Computed values

Compound; Symmetry; Functional; Magnetic moment [Bohr magnetons per atom]
Sr5Cu12HgSi6Se24; C2; r2SCANh; 0.00
Bi₃O₂Se₃; I4/mmm, tetragonal; r2SCAN+rVV10; 0.00
Mg₈IrAu₇Sn₈; F-43m, cubic; r2SCAN; 0.00
Ag16Mg7PdSi8Se32; P-42m; HSEsol; 0.00